When neutral Cu_i in CaCu2Zn9 in #191 (cell size N_atoms = 36) is calculated with HSE12s, the density of states within about 0.4 eV of the Fermi energy is 0.210 states/eV per atom.
We ran HSE06 on Ta_Sc in Ga4ScZr in #44 (dopant: Ta, 12.5%) and found that its density of states within about 0.4 eV of the Fermi energy is 0.282 states/eV per atom.
We ran r²SCAN+rVV10 on Sb substituting for Nb in C15 NbCr2 in Fd-3m (1 in 8) and found that its density of states within about 0.4 eV of the Fermi energy is 0.907 states/eV per atom.
We ran optPBE-vdW on Al_Ni in CuNiSb2Sr2 in #187 (1 out of 4) (remark: doubtful) and found that its density of states within about 0.4 eV of the Fermi energy is 0.342 states/eV per atom.
We ran HSE06 on O_C (site 1 of 2) in CN2Nb2V in #6 (1 out of 4) and found that its density of states within about 0.4 eV of the Fermi energy is 0.288 states/eV per atom.
When Sc_Mn in hexagonal GeMn3 (1 out of 18) is calculated with LDA, the density of states within about 0.4 eV of the Fermi energy is 1.310 states/eV per atom, the spin polarization near EF is 12.06 %, the net magnetic moment of the simulation cell (spin only) is 31.07 μ_B and the largest atomic spin magnetic moment is 1.915 μ_B.
When Ge_Co in L21 AlCo2Ta (1 out of 16) is calculated with r2SCAN, the density of states within about 0.4 eV of the Fermi energy is 0.181 states/eV per atom, the spin polarization near EF is 79.34 %, the net magnetic moment of the simulation cell (spin only) is 17 μ_B and the largest atomic spin magnetic moment is 1.254 μ_B.
We ran TASK on CaIn2Pd4 in #136 and found that its density of states within about 0.4 eV of the Fermi energy is 0.414 states/eV per atom.